Simulation summary

crystal  symmetry  case  measured  theory  remark  result
GaN  -  F replacing N (F(N)), M_tot = 0 μ_B at q = +2, M_tot = 1 μ_B at q = +1  -  DD-r2SCAN  one charge is never the lowest (negative U)  (+2/+1) defect level above the top of the valence band 3.11 eV; (+2/+1) defect level below the bottom of the conduction band 0.58 eV
HfZrO4  P-1  interstitial Si atom (Si(i)), ordered alloy  -  DD-RSH-CAM  a lower state may be missing; this method missed its lab check  (+4/+2) defect level above the top of the valence band 4.30 eV; (+4/+2) defect level below the bottom of the conduction band 2.22 eV; (+2/0) defect level above the top of the valence band 5.12 eV; (+2/0) defect level below the bottom of the conduction band 1.39 eV
ScAl7N8  Cm  interstitial Mo, an ordered alloy  -  hybrid DFT (HSE06)  a lower state may be missing; less sure for a partly filled d or f shell; a charge may not be stable; the host's gap may be too narrow; this method missed its lab check  (+4/+3) defect level above the top of the valence band 0.87 eV; (+4/+3) defect level below the bottom of the conduction band 4.51 eV
AlAs  -  interstitial Ni atom (Ni(i))  -  G₀W₀@r2SCAN + r2SCAN relaxation energies  a lower state may be missing; less sure for a partly filled d or f shell; not converged with the cell's size; not checked against measurements  (+1/0) defect level above the top of the valence band 0.85 eV
m-HfO2  -  Rh replacing Hf (Rh(Hf)), M_tot = 3 μ_B at q = +2, M_tot = 2 μ_B at q = +1  -  DFT (r2SCAN)  the same atoms are lower as another defect; the spin is unsure; one charge would lose its carrier to a band; the host itself traps this carrier about as well; this method missed its lab check  (+2/+1) defect level above the top of the valence band -0.12 eV; (+2/+1) defect level below the bottom of the conduction band 4.71 eV
vacancy of S beside a vacancy of S across the layer in free-standing monolayer SnS (puckered)  -  -  -  hybrid DFT (HSE06)  such values missed their lab check  (+1/0) defect level above the top of the valence band 0.85 eV; donor ionization energy (+1/0) 1.39 eV; CTL (+1/0) w.r.t. vacuum -4.37 eV; acceptor ionization energy (0/-1) 1.63 eV; (0/-1) defect level below the bottom of the conduction band 0.60 eV; CTL (0/-1) w.r.t. vacuum -3.58 eV
Si  -  interstitial C atom next to an interstitial H atom (C(i)–H(i)), M_tot = 0 μ_B at q = +1, M_tot = 1 μ_B at q = 0  -  HISS  this method missed its lab check  (+1/0) defect level above the top of the valence band 0.76 eV; donor ionization energy (+1/0) 0.66 eV
alpha-quartz SiO2  -  Se replacing O (Se(O)), N↑ − N↓ equivalent to 2 μB at q = +2 and 1 μB at q = +1, higher-lying local minimum at q = +2  -  hybrid DFT (HSE06)  -  (+2/+1) defect level above the top of the valence band 1.00 eV; (+2/+1) defect level below the bottom of the conduction band 6.82 eV
an extra Cu atom in hydrogenated amorphous carbon (a-C:H) with 36% H  -  mean over cells' lowest sites  -  DFT (r2SCAN)  not checked against measurements; the glass is a bond-switching model  (+1/0) defect level above the top of the valence band 0.75 eV; acceptor ionization energy (0/-1) 2.20 eV
β-Ga2O3  C2/m  Cl replacing O next to Li replacing Ga (Cl(O)–Li(Ga)), most stable geometry for each charge state  -  hybrid DFT (HSE06)  not checked against measurements  acceptor ionization energy (0/-1) 1.33 eV; linear pressure coefficient of ε(0/-1) − E_VBM -8 meV/GPa; pressure dependence of the (0/-1) level depth below E_C, d(E_C − E_T)/dP 54 meV/GPa
cubic Sc2O3  Ia-3  interstitial Na  -  hybrid DFT (HSE06)  a lower state may be missing; the carriers may be the host's own; the host's gap may be too narrow; this method missed its lab check  (+1/0) defect level above the top of the valence band 5.11 eV; donor ionization energy (+1/0) 0.60 eV
copper interstitial in amorphous Al3O3N  -  most stable site in each amorphous cell, cell-averaged  -  PBEsol on r2SCAN geometries  not checked against measurements; a learned potential made the glass; charge or spin leaves the guest in some cells  (+2/+1) defect level above the top of the valence band 0.38 eV
Au adatom on the S side of free-standing monolayer Janus 2H-MoSSe  -  -  -  r2SCAN+rVV10+SOC  such values missed their lab check  (+1/0) defect level above the top of the valence band 0.48 eV; donor ionization energy (+1/0) 1.12 eV; CTL (+1/0) w.r.t. vacuum -5.34 eV; acceptor ionization energy (0/-1) 1.78 eV; (0/-1) defect level below the bottom of the conduction band -0.19 eV; CTL (0/-1) w.r.t. vacuum -4.03 eV
W-site Hf paired with a neighbouring S vacancy in free-standing ML 2H-WS2  -  -  -  r2SCAN+rVV10  depends on the cell's size; such values missed their lab check  (+1/0) defect level above the top of the valence band -0.22 eV; donor ionization energy (+1/0) 2.19 eV; CTL (+1/0) w.r.t. vacuum -6.17 eV
rhombohedral BaTiO3  R3m  interstitial Cr  -  r2SCAN with HSE06 band edges  a lower state may be missing; less sure for a partly filled d or f shell; the host's gap is unsure  (+3/+2) defect level above the top of the valence band 1.69 eV; (+3/+2) defect level below the bottom of the conduction band 2.27 eV
ruthenium interstitial in amorphous Al2SiO5  -  most stable site in each amorphous cell, cell-averaged  -  PBEsol on r2SCAN geometries  not checked against measurements; a learned potential made the glass; this method may prefer other sites  (+3/+2) defect level above the top of the valence band 0.81 eV; (+2/0) defect level above the top of the valence band 1.48 eV
4H-SiC  P63mc  Ti on Si's site, on the 2a site with 4 C neighbours at a mean 1.88 Å  SiC (4H, P63mc): defect level below the conduction band 0.16 eV (for Ti, acceptor), defect level below the conduction band 0.117 eV (single crystal, for Ti, ionized acceptor, hexagonal site)  hybrid DFT (HSE06)  less sure for a partly filled d or f shell; the host's gap may be too narrow; this method missed its lab check  acceptor ionization energy (0/-1) 2.95 eV; (0/-1) defect level below the bottom of the conduction band 0.19 eV
BN  F-43m  interstitial Ta  -  r2SCAN with HSE06 band edges  a lower state may be missing; not converged with the cell's size; spin-orbit coupling matters here, and is left out; less sure for a partly filled d or f shell; the host's gap may be too narrow  (+1/-1) defect level above the top of the valence band 4.29 eV; (+1/-1) defect level below the bottom of the conduction band 1.50 eV
hexagonal La2O3  P-3m1  Y replacing La (Y(La)), M_tot = 1 μ_B at q = +1, M_tot = 0 μ_B at q = 0  -  HISS  the host itself traps this carrier about as well; this method missed its lab check  (+1/0) defect level above the top of the valence band 0.94 eV; donor ionization energy (+1/0) 4.95 eV
Fe atom at an interstitial site inside a suspended 2H-MoTe2 monolayer  -  -  -  dielectric-dependent range-separated hybrid r2SCAN  such values missed their lab check  acceptor ionization energy (0/-1) 1.62 eV; (0/-1) defect level below the bottom of the conduction band 0.29 eV; CTL (0/-1) w.r.t. vacuum -3.78 eV
alpha-quartz GeO2  -  Y replacing Ge (Y(Ge))  -  r2SCAN with HSE06 band edges + a polaron self-interaction correction  less sure for a partly filled d or f shell; the host's gap may be too narrow; the carriers probably lie mostly on the host's atoms; this method missed its lab check  acceptor ionization energy (0/-1) 2.45 eV; (0/-1) defect level below the bottom of the conduction band 3.04 eV
zinc-blende GaP  F-43m  interstitial Ni  -  DD-RSH-CAM  a lower state may be missing; less sure for a partly filled d or f shell; this method missed its lab check  (+2/+1) defect level above the top of the valence band 0.33 eV; (+2/+1) defect level below the bottom of the conduction band 1.98 eV; (+1/0) defect level above the top of the valence band 2.21 eV; donor ionization energy (+1/0) 0.10 eV
cubic perovskite SrTiO3  -  Ru replacing Sr (Ru(Sr))  -  DD-RSH-CAM  less sure for a partly filled d or f shell  (+1/0) defect level above the top of the valence band 2.87 eV; donor ionization energy (+1/0) 1.40 eV; acceptor ionization energy (0/-1) 3.65 eV; (0/-1) defect level below the bottom of the conduction band 0.61 eV
β-Si3N4  P63/m  C on Si's site next to interstitial H, in its lowest form at each charge  -  DFT (r2SCAN)  not checked against measurements  (+1/-1) defect level above the top of the valence band 2.21 eV; linear pressure coefficient of ε(+1/-1) − E_VBM 0 meV/GPa; pressure dependence of the (+1/-1) level depth below E_C, d(E_C − E_T)/dP 14 meV/GPa